Q: What does r2SCAN+rVV10 give for HfCl4 adsorbed on a full inhibitor layer of benzotriazole (bound by benzotriazole + OH* → C6H4N3* + H2O; 2.1 per nm²) on amorphous SiO2 with 4.1 OH per 100 Å² of surface (surface cell area 1.45 nm²) (remark: not checked against measurements; one patch of a glass that a learned potential made; the slab has a lower form)?
A: The adsorption energy for molecular (undissociated) adsorption, negative if favourable is -1.13 eV.